Dy2PmTl3S6 (No. 12) / r2SCAN+rVV10 / mean Bader charge on thallium atoms 0.61 e / mean Bader charge on promethium atoms 1.94 e / mean Bader charge on dysprosium atoms 1.95 e / mean Bader charge on sulfur atoms -1.28 e
BaAgSF (P4/nmm) / DFT-r2SCAN / mean Bader charge on silver atoms 0.31 e / mean Bader charge on barium atoms 1.60 e / mean Bader charge on sulfur atoms -1.06 e / mean Bader charge on fluorine atoms -0.85 e
ZnAuPd (No. 8) / DFT-r2SCAN / mean Bader charge on palladium atoms -0.24 e / mean Bader charge on gold atoms -0.35 e / mean Bader charge on zinc atoms 0.59 e
Al12AgMg16 (No. 160) / DFT-r2SCAN / mean Bader charge on magnesium atoms 1.39 e / mean Bader charge on silver atoms -1.16 e / mean Bader charge on aluminum atoms -1.76 e
Ga4PtNiY2 (No. 38) / DFT-r2SCAN / mean Bader charge on yttrium atoms 1.67 e / mean Bader charge on nickel atoms -0.83 e / mean Bader charge on platinum atoms -1.70 e / mean Bader charge on gallium atoms -0.20 e
Bi2AgBa3O9 (No. 164) / DFT-r2SCAN / mean Bader charge on silver atoms 1.22 e / mean Bader charge on barium atoms 1.61 e / mean Bader charge on bismuth atoms 2.42 e / mean Bader charge on oxygen atoms -1.21 e
ZnNiY2Si2 (No. 25) / DFT-r2SCAN / mean Bader charge on yttrium atoms 1.74 e / mean Bader charge on nickel atoms -1.03 e / mean Bader charge on zinc atoms -0.65 e / mean Bader charge on silicon atoms -0.90 e
AlPtTcHf (No. 216) / DFT-r2SCAN / mean Bader charge on hafnium atoms 1.69 e / mean Bader charge on technetium atoms -1.18 e / mean Bader charge on platinum atoms -2.29 e / mean Bader charge on aluminum atoms 1.78 e
Pt2Rh3Ca8 (No. 65) / DFT-r2SCAN / mean Bader charge on calcium atoms 1.26 e / mean Bader charge on rhodium atoms -1.91 e / mean Bader charge on platinum atoms -2.16 e
K5PdO2I (P4/mmm) / r2SCAN+rVV10 / mean Bader charge on potassium atoms 0.77 e / mean Bader charge on palladium atoms -0.37 e / mean Bader charge on oxygen atoms -1.33 e / mean Bader charge on iodine atoms -0.83 e
Ba2Pd6AuBi (R-3) / DFT-r2SCAN / mean Bader charge on barium atoms 1.32 e / mean Bader charge on palladium atoms -0.39 e / mean Bader charge on gold atoms -0.53 e / mean Bader charge on bismuth atoms 0.21 e
Ag2IrMg8 (No. 12) / DFT-r2SCAN / mean Bader charge on magnesium atoms 1.44 e / mean Bader charge on iridium atoms -5.34 e / mean Bader charge on silver atoms -3.09 e